{"compound": "nickel silicide Ni2Si", "space_group": "Pnma", "system": "bound He–vacancy pair, with the vacancy on the Ni site,, most stable of the nonequivalent Ni vacancy sites", "method": "PBEsol on rescaled r2SCAN geometries", "remark": "not checked against measurements; includes the vacancy's move to another kind of site", "common logarithm of the vacancy content per matrix atom that puts half of the He in He–vacancy complexes at 100 °C": -40.4, "common logarithm of the vacancy content per matrix atom that puts half of the He in He–vacancy complexes at 400 °C": -22.6, "common logarithm of the vacancy content per matrix atom that puts half of the He in He–vacancy complexes at 800 °C": -14.4}
{"compound": "cobalt silicide CoSi", "space_group": "P213", "system": "bound He–vacancy pair, with the vacancy on the Si site,", "method": "PBEsol on rescaled r2SCAN geometries", "remark": "not checked against measurements", "common logarithm of the vacancy content per matrix atom that puts half of the He in He–vacancy complexes at 100 °C": -51.0, "common logarithm of the vacancy content per matrix atom that puts half of the He in He–vacancy complexes at 400 °C": -28.2, "common logarithm of the vacancy content per matrix atom that puts half of the He in He–vacancy complexes at 800 °C": -17.6}
{"compound": "zirconium silicide ZrSi2", "space_group": "Cmcm", "system": "bound He–vacancy pair, with the vacancy on the Zr site,", "method": "r2SCAN+rVV10 on rescaled r2SCAN geometries", "remark": "not checked against measurements", "common logarithm of the vacancy content per matrix atom that puts half of the He in He–vacancy complexes at 100 °C": -32.9, "common logarithm of the vacancy content per matrix atom that puts half of the He in He–vacancy complexes at 400 °C": -18.7, "common logarithm of the vacancy content per matrix atom that puts half of the He in He–vacancy complexes at 800 °C": -12.1}
{"compound": "titanium nitride Ti2N", "space_group": "P42/mnm", "system": "bound He–vacancy pair, with the vacancy on the N site,", "method": "r2SCAN meta-GGA", "remark": "not checked against measurements", "common logarithm of the vacancy content per matrix atom that puts half of the He in He–vacancy complexes at 100 °C": -5.6, "common logarithm of the vacancy content per matrix atom that puts half of the He in He–vacancy complexes at 400 °C": -3.1, "common logarithm of the vacancy content per matrix atom that puts half of the He in He–vacancy complexes at 800 °C": -2.0}